Computed values

compound; symmetry; functional; result
CsTlGeF6; P312; hybrid DFT (HSE06); theoretical energy gap 5.8 eV
CaYRhPt; P4mm; DFT (r2SCAN); bulk elastic modulus 88 GPa
Sc-Hf-Pd-Cu compound ScHfPdCu; F-43m; DFT (r2SCAN); "n(Sc 3d) per atom summed over filled states 1.8; Sc 3d-band center vs. EF (occupied states) -2.36 eV; n(Hf 5d) per atom summed over filled states 3.1; Hf 5d-band center vs. EF (occupied states) -2.45 eV; n(Pd 4d) per atom summed over filled states 9.2; Pd 4d-band center vs. EF (occupied states) -4.05 eV"
Ba2CdGe2O7; P-421m; DFT (r2SCAN); "Bader partial charge averaged over Ba sites 1.66 e; Bader partial charge averaged over Cd sites 1.28 e; Bader partial charge averaged over Ge sites 2.39 e; Bader partial charge averaged over O sites -1.34 e"
calcium rhodium palladium boride CaRh2PdB; P4/mmm; DFT (r2SCAN); "electric field gradient (EFG) Vzz at calcium nuclei -0.33 ×10²¹ V/m²; Ca-site field-gradient asymmetry parameter 0.00; magnitude of the Ca quadrupole coupling constant 0.329 MHz; frequency of the uppermost Ca NQR line 0.070 MHz; electric field gradient (EFG) Vzz at rhodium nuclei -5.27 ×10²¹ V/m²; Rh-site field-gradient asymmetry parameter 0.36"
Rh-Pd-Sn compound Rh2PdSn4; C2/m; DFT (r2SCAN); "real part of the dielectric function at 633 nm -3.0; Im(ε) at 633 nm 20"
magnesium platinum arsenide MgPt5As; P4/mmm; DFT (r2SCAN); "unscreened Drude ħω_p 4.34 eV; localized surface plasmon resonance quality factor −ε1/ε2 at 633 nm 0.07; solar-weighted absorptance of an optically thick sample 37 %; T_lum (film thickness 10 nm) 12 %; average interband ε₂ between 800 and 2500 nm 31"
Sr2AlRuO6; Fm-3m; DFT (r2SCAN); "⟨V_Bader⟩(Sr) 14.9 Å^3; ⟨V_Bader⟩(Al) 3.1 Å^3; ⟨V_Bader⟩(Ru) 9.4 Å^3; ⟨V_Bader⟩(O) 11.9 Å^3"
Mg-Cu-In compound Mg2CuIn3; Cmcm; DFT (r2SCAN); "Cu 3d PDOS at EF (states/eV/Cu atom) 0.071; In 5s PDOS at EF (states/eV/In atom) 0.088; In 5p PDOS at EF (states/eV/In atom) 0.39"
La-Ag-Al compound La3Ag4Al2; C2/m; DFT (r2SCAN); "closest Ag–Al contact distance 2.68 Å; closest La–Ag contact distance 3.22 Å"
Ti-Fe-Zn compound Ti6FeZn; I4/mmm; DFT (r2SCAN); "electric field gradient (EFG) Vzz at iron nuclei -1.13 ×10²¹ V/m²; Fe-site field-gradient asymmetry parameter 0.00; electric field gradient (EFG) Vzz at zinc nuclei -1.25 ×10²¹ V/m²; Zn-site field-gradient asymmetry parameter 0.00; magnitude of the Zn quadrupole coupling constant 3.69 MHz; frequency of the uppermost Zn NQR line 1.11 MHz"
Np-Mn compound NpMn2; Fd-3m; DFT (r2SCAN); "⟨V_Bader⟩(Np) 22.1 Å^3; ⟨V_Bader⟩(Mn) 14.8 Å^3"